First-principles data

When neutral lithium in an interstitial position in Ga₈N₃P₃Sb₂ [Pm, No. 6] (32-atom cell, from the pure elements) is calculated with DFT (PBEsol), the formation enthalpy is -0.8 eV.
We ran r²SCAN+rVV10 on Co₃FeB₄ [Pm, No. 6] and found that its enthalpy of formation is -0.3 eV/atom.
When Hf₂O [Pnnm, No. 58] is calculated with DFT (PBEsol), the theoretical E_gap is 0.0 eV.
We ran DFT (PBEsol) on the (010) surface of RaS₂ [C2/c, No. 15] (7.2 Å film) and found that its surface energy σ is 0.6 J m⁻².
We ran r2SCAN meta-GGA on YZr2Ni9 [R-3m] and found that its density of states within about 0.4 eV of the Fermi energy is 0.972 states/eV per atom, its Hill shear modulus is 72.69 GPa, its modulus of elasticity (Hill average) is 191.9 GPa, its elastic constant C11 is 281.8 GPa, its elastic constant C12 is 136.8 GPa and its elastic constant C13 is 114.4 GPa.
When Hf4NbZn5 [P4/mmm] is calculated with r²SCAN+SOC (remark: doubtful), the density of states within about 0.2 eV of the Fermi energy is 0.415 states/eV per atom.
When a neutral zinc antisite on the yttrium site in ZnCo₃Y₂Ge₄ [P-4m2, No. 115] (30-atom cell, from the pure elements) is calculated with DFT (PBEsol), the formation enthalpy is 3.8 eV.
When WNb₂Zr₂C₅ [Cm, No. 8] is calculated with r2SCAN meta-GGA, the density of states within about 0.4 eV of the Fermi energy is 0.291 states/eV per atom.
When an isolated sheet of VZr₃Te₈ [R-3m, No. 166] (1 layer) is calculated with PBEsol+DMFT, the maximum long-time d-shell magnetic moment in the paramagnetic phase is 2.041 μB and the maximum instantaneous local moment of a d shell is 2.546 μB.
We ran sX-LDA on an isolated sheet of Zr₂Hf₃S₅Se₅ [Cm, No. 8] (1 layer) and found that its theoretical direct gap E_g,dir is 1.129 eV.
We ran r²SCAN+D3(BJ)-ATM on a neutral Nb vacancy in ZrTa2NbN4 [P-6m2] (32-atom cell, from the pure elements) and found that its formation enthalpy is 2.5 eV.
When S substituting for N (next to 6 Hf) in Hf2ZrTiN4 [P3m1] (1 in 16) is calculated with DFT-LDA (remark: doubtful: it includes the strain energy of another functional's geometry), the ΔE_sub is 3.2 eV.
When the (110) surface of BaVS3 [Cmc21] (23.0 Å film) is calculated with AM05, the work function Φ is 3.1 eV.
When a neutral W vacancy in Ti2W2N3 [I4/mmm] (35-atom cell) is calculated with r2SCAN meta-GGA, the average outward breathing displacement of the defect's nearest neighbours is -0.020 angstrom and the maximum host-atom displacement is 0.138 angstrom.
We ran HSE06 hybrid DFT on RhIr2Te6 [C2/m] and found that its density of states within about 0.4 eV of the Fermi energy is 0.201 states/eV per atom.
We ran DFT (PBEsol) on the (100) surface of NiIrY₂ [P2₁/m, No. 11] (15.6 Å film) and found that its theoretical E_gap is 0.0 eV.
When SnTaZrTe₆ [P1, No. 1] is calculated with MVS, the density of states within about 0.4 eV of the Fermi energy is 0.331 states/eV per atom.
We ran HSE06 hybrid DFT on the (100) surface of Y2Cu2O5 [C2/m] (11.5 Å film) and found that its density of states within about 0.2 eV of the Fermi energy is 0.204 states/eV per atom.
When a germanium-for-antimony substitution (4-fold site) in InIr₄Sr₂Sb₃ [C222, No. 21] (1 in 9) is calculated with r2SCAN meta-GGA, the a is 6.269 angstrom, the b-axis lattice constant is 6.269 angstrom, the lattice parameter c is 11.02 angstrom, the mean dopant-site bond length (CN = 4) is 2.565 angstrom and the ΔV_atom/V_atom is -1.121 %.
When AuAg₂RbSe₂ [C2/m, No. 12] is calculated with HSE06 hybrid DFT, the mean atomic volume is 33 Å³ per atom.
When a lead-for-sodium substitution (site 1 of 2) in weberite GaNiNa₂F₇ (1 in 8) is calculated with DFT (PBEsol) (remark: not the ground state), the net spin magnetization integrated over the cell is 7 μB and the largest on-site spin moment is 1.519 μB.
When the (001) surface of Ga₆VTi₅ [Immm, No. 71] (11.7 Å film) is calculated with HSE06 hybrid DFT (remark: doubtful: it includes the strain energy of another functional's geometry), the surface energy σ is 1.6 J m⁻².
We ran PBEsol+D3(BJ) on a boron-for-carbon substitution (site 3 of 7) in SiC [Cm, No. 8] (7.14% B) and found that its density of states within about 0.4 eV of the Fermi energy is 0.048 states/eV per atom.
When the (010) surface of WTa₅ [Cmmm, No. 65] (6.9 Å film) is calculated with HSE06 hybrid DFT, the density of states within about 0.2 eV of the Fermi energy is 0.982 states/eV per atom.